BaIn2Te2S2 (space group Cccm) | derived from HSE06, and from the study of self-trapping (r²SCAN+rVV10, with the carrier's self-interaction removed), with any spin-orbit correction | theoretical bandgap with any SOC correction, minus the depth of the hole polaron level 2.05 eV